| formula | case | method | remark | result |
|---|---|---|---|---|
| reaction Mo((CH3)3CN)2Cl2* → Mo((CH3)3CN)Cl2* + (CH3)3CN* on Mo(110) precovered with 2.3 (CH3)3CN per nm² | 1.75 nm² cell | harmonic transition-state theory on RPBE//rev-vdW-DF2 | the barrier may be too high, as the path starts above the reactants' lowest state; may be too fast, as any rise to the separated fragments isn't counted | log10 of the reaction probability per collision from the gas (300 °C, if the layer doesn't block it) -42.4 |
| the reaction HI* → H* + I* on Ir(111) precovered with 7.8 CO per nm² | 1.03 nm² cell | harmonic transition-state theory on r2SCAN+rVV10//rev-vdW-DF2 | the same calculation in rev-vdW-DF2 missed its lab check on clean surfaces' barriers; the layer rearranges into a higher form than its reference, and a lower one may exist; any barrier to entering the layer is left out; the saddle is mainly another motion than the bond's breaking | log10 of the reaction probability per collision from the gas (300 °C, if the layer doesn't block it) 0.0 |
| the reaction Si3H8* → SiH3SiH2SiH2* + H* on Si-terminated NbSi2(10-12) precovered with 3.9 N(CH3)2 per nm² | 1.53 nm² cell | harmonic transition-state theory on optB88-vdW//rev-vdW-DF2 | the same calculation in rev-vdW-DF2 missed its lab check on clean surfaces' barriers; the surface itself rearranges; the layer rearranges into a higher form than its reference, and a lower one may exist; any barrier to entering the layer is left out | log10 of the reaction probability per collision from the gas (300 °C, if the layer doesn't block it) -5.1 |
| the reaction Ti(CH3)Cl3* → Ti(CH3)Cl2* + Cl* on Al-terminated γ-TiAl(110) precovered with 6.6 C2H5 per nm² | 1.37 nm² cell | harmonic transition-state theory on RPBE//rev-vdW-DF2 | the barrier may be far too high, as the path may not begin at the reactant's lowest pose; the surface itself rearranges; the layer rearranges into a higher form than its reference, and a lower one may exist; may include a further rebuilding of the surface; the barrier may be far too high, as the top wasn't joined to the reactant; no saddle, as the path falls straight to the products; may be too fast, as any rise to the separated fragments isn't counted | log10 of the reaction probability per collision from the gas (300 °C, if the layer doesn't block it) -41.6 |
| SiH$_{2}$I$_{2}$(ads) → SiH$_{2}$I(ads) + I(ads) on Si-terminated Mo$_{3}$Si(110), CO-precovered at 3.0 nm⁻² | 1.35 nm² cell | harmonic transition-state theory on optB88-vdW//rev-vdW-DF2 | the same calculation in rev-vdW-DF2 missed its lab check on clean surfaces' barriers | log10 of the reaction probability per collision from the gas (300 °C, if the layer doesn't block it) 0.0 |
| reaction chd* → cyclo[CH$_{2}$CHCHCHCHCH]* + H* on Rh(111) precovered with 3.0 CH$_{2}$CHCH$_{2}$ per nm² | 1.01 nm² cell, chd: 1,3-cyclohexadiene | harmonic transition-state theory on optB88-vdW//rev-vdW-DF2 | the same calculation in rev-vdW-DF2 missed its lab check on clean surfaces' barriers; the barrier may be too high, as the path starts above the reactants' lowest state; the layer rearranges into a higher form than its reference, and a lower one may exist; any barrier to entering the layer is left out; may be too fast, as any rise to the separated fragments isn't counted | log10 of the reaction probability per collision from the gas (300 °C, if the layer doesn't block it) 0.0 |
| dissociation of adsorbed O$_{2}$ into 2 adsorbed O on Ru(10-15) precovered with 1.2 2,3-dimethylbutadiene per nm² | 1.69 nm² cell, dmbd: 2,3-dimethylbutadiene | harmonic transition-state theory on RPBE//rev-vdW-DF2 | any barrier to entering the layer is left out | log10 of the reaction probability per collision from the gas (300 °C, if the layer doesn't block it) 0.0 |
| dissociation of adsorbed Co(CH$_{2}$CHCH$_{2}$)(CO)$_{3}$ into adsorbed Co(CH$_{2}$CHCH$_{2}$)(CO)$_{2}$ and CO on mixed Co/Si-terminated CoSi(100) precovered with 20.5 cobalt atoms per nm² | 1.56 nm² cell | harmonic transition-state theory on RPBE//rev-vdW-DF2 | may include the slab's own magnetism; the barrier may be far too high, as the top wasn't joined to the reactant; no saddle, as the path falls straight to the products; may be too fast, as any rise to the separated fragments isn't counted | log10 of the reaction probability per collision from the gas (300 °C) 0.0 |
| dissociation of adsorbed H$_{2}$O into adsorbed OH and adsorbed H on the Si-terminated (011) surface of PtSi (b < a < c setting) precovered with 7.6 O per nm² | 1.58 nm² cell | harmonic transition-state theory on RPBE//rev-vdW-DF2 | the layer has a lower arrangement that the search missed; the surface itself rearranges; counts from the reactant's rearranged layer; may include a further rebuilding of the surface; any barrier to entering the layer is left out; may be too fast, as any rise to the separated fragments isn't counted | log10 of the reaction probability per collision from the gas (300 °C, if the layer doesn't block it) -5.2 |
| the reaction NiCp2* → Ni(Cp)* + (Cp)* on Ni/Si-terminated NiSi(111) precovered with 5.2 Cl per nm² | 1.54 nm² cell | harmonic transition-state theory on RPBE//rev-vdW-DF2 | the layer rearranges into a higher form than its reference, and a lower one may exist; the search may have missed a lower arrangement of the layer; any barrier to entering the layer is left out; DFT didn't follow the whole path; may be too fast, as any rise to the separated fragments isn't counted | log10 of the reaction probability per collision from the gas (300 °C, if the layer doesn't block it) -31.8 |
| surface reaction Al(N(CH$_{3}$)$_{2}$)3* -> Al(N(CH$_{3}$)$_{2}$)2* + N(CH$_{3}$)$_{2}$* on Al$_{3}$Sc(111) terminated by both Al and Sc, precovered with 6.9 Cl per nm² | 2.03 nm² cell | harmonic transition-state theory on r2SCAN+rVV10//rev-vdW-DF2 | the same calculation in rev-vdW-DF2 missed its lab check on clean surfaces' barriers; may be too fast, as any rise to the separated fragments isn't counted | log10 of the reaction probability per collision from the gas (300 °C, if the layer doesn't block it) -0.2 |
| dissociation of adsorbed WOCl$_{4}$ into adsorbed WOCl$_{3}$ and Cl on H-covered, Si-terminated tetragonal WSi$_{2}$(112) (7.2 H nm⁻²) | 1.24 nm² cell | harmonic transition-state theory on r2SCAN+rVV10//rev-vdW-DF2 | the same calculation in rev-vdW-DF2 missed its lab check on clean surfaces' barriers; the layer rearranges into a higher form than its reference, and a lower one may exist; any barrier to entering the layer is left out; DFT didn't follow the whole path; may be too fast, as any rise to the separated fragments isn't counted | log10 of the reaction probability per collision from the gas (300 °C, if the layer doesn't block it) 0.0 |
| dissociation of adsorbed Si$_{2}$H$_{6}$ into adsorbed SiH$_{3}$SiH$_{2}$ and H on Br-covered, Si-terminated tetragonal MoSi$_{2}$(112) (6.5 Br nm⁻²) | 1.24 nm² cell | harmonic transition-state theory on optB88-vdW//rev-vdW-DF2 | the same calculation in rev-vdW-DF2 missed its lab check on clean surfaces' barriers; the layer has a lower arrangement that the search missed; the surface itself rearranges | log10 of the reaction probability per collision from the gas (300 °C, if the layer doesn't block it) -9.0 |